{"formula": "Sc-N bond breaking by HF(aq) in ScN modeled as a Sc(OH)2(H2O)-NHSc(OH)2(H2O) cluster", "case": "3 additional explicit water molecules, 1 M etchant, pathway in which the metal first binds the incoming group", "xc": "r2SCAN-D4/SMD//B3LYP-D4", "remark": "this method missed its lab check; includes the metal's uptake of water; the metal may hold too few waters; forms with a further bridge, which can be much lower, were left out", "activation free energy from the separated reactants to the first transition state (Sc–F bond formation) at 25 °C [kJ/mol]": -62.6, "Gibbs free energy of TS2 (Sc–N bond cleavage with H transfer) relative to the separated reactants at 25 °C [kJ/mol]": -74.5, "G(product complex) − G(separated reactants) at 25 °C [kJ/mol]": -176.3}
{"formula": "aqueous-phase reaction in which ClO⁻ oxidizes the Ge-Ge bond of the germanium model cluster GeH(OH)2-GeH3", "case": "1 M etchant, +3 explicit H2O, multi-step oxidation", "xc": "r2SCAN-D4/SMD//B3LYP-D4", "remark": "this method missed its lab check; no saddle was found, so a constrained structure stands in for it; in ωB97M-V/SMD it lies below a neighboring minimum, so is no barrier from that side", "activation free energy from the separated reactants to the first transition state (Ge–O bond formation) at 25 °C [kJ/mol]": 31.2}
{"formula": "the aqueous oxidation of the Ga-P bond of Ga(OH)2(H2O)-PH2 (a cluster model of GaP) by HO2⁻", "case": "3 further explicit waters, etchant at 1 mol/L, multistep oxidation", "xc": "ωB97M-V/SMD//B3LYP-D4", "remark": "this method missed its lab check; probably too high, as this functional overestimates saddles with a long O-O bond; includes the metal's uptake of water; the metal may hold too few waters", "Gibbs energy of the first transition state relative to the separated reactants, P-O forms, O-O breaks and 2 H transfers, 25 °C [kJ/mol]": 61.1}
{"formula": "the aqueous cleavage of the Si-H bond of Si(OSiH3)2(SiH3)-H (a cluster model of silicon's native oxide) by HF2⁻", "case": "3 further explicit waters, etchant at 1 mol/L, associative path", "xc": "PBE0-D3(BJ)/SMD//B3LYP-D4", "remark": "this method missed its lab check", "activation free energy ΔG‡ from the isolated reactants to TS1 at 25 °C (H transfer with formation of the Si-F bond) [kJ/mol]": 55.0, "Gibbs free energy of the intermediate (adduct) relative to the separated reactants at 25 °C [kJ/mol]": 39.2, "G_rel of the second TS (Si–H bond rupture with H transfer, 25 °C, zero at the isolated reactants) [kJ/mol]": 60.8}
{"formula": "Si–H bond scission by NH2O⁻(aq) in the Si(OSiH3)2(SiH3)–H cluster representing the native oxide of Si", "case": "3 additional explicit water molecules, 1 M etchant, associative mechanism", "xc": "PBE0-D3(BJ)/SMD//B3LYP-D4", "remark": "this method missed its lab check; no saddle was found, so a constrained structure stands in for it", "activation free energy from the separated reactants to the first transition state (Si–O bond formation) at 25 °C [kJ/mol]": 29.6}
{"formula": "Si–Si bond cleavage in the SiGe cluster model SiF3-Si(SiH3)(GeH3)2 by OH⁻ in aqueous solution", "case": "3 additional explicit water molecules, 1 M etchant, associative mechanism", "xc": "ωB97M-V/C-PCM//B3LYP-D4", "remark": "this method missed its lab check; no saddle was found, so a constrained structure stands in for it", "activation free energy ΔG‡ from the isolated reactants to TS1 at 25 °C (H transfer with formation of the Si-O bond) [kJ/mol]": 44.5}
{"formula": "Cl2-induced oxidation in water of the In–As linkage in an In(OH)2(H2O)–AsH2 cluster representing InAs", "case": "1 M etchant, +3 explicit H2O, multi-step oxidation", "xc": "ωB97M-V/SMD//B3LYP-D4", "remark": "this method missed its lab check; no saddle was found, so a constrained structure stands in for it; in ωB97M-V/SMD it lies below a neighboring minimum, so is no barrier from that side; includes the metal's uptake of water; the metal may hold too few waters", "Gibbs energy of the first transition state relative to the separated reactants (In-Cl forms, As-Cl forms and Cl-Cl breaks, 25 °C) [kJ/mol]": 0.4}
{"formula": "the aqueous cleavage of the Ge-O bond of GeF3-OSi(OH)3 (a cluster model of a silicate of Ge) by F⁻", "case": "3 further explicit waters, etchant at 1 mol/L, associative path", "xc": "LC-ωPBE-D3(BJ)/SMD//B3LYP-D4", "remark": "this method missed its lab check; no saddle was found, so a constrained structure stands in for it; in ωB97M-V/SMD it lies below a neighboring minimum, so is no barrier from that side", "activation free energy from the separated reactants to the first transition state (Ge–F bond formation) at 25 °C [kJ/mol]": 12.3}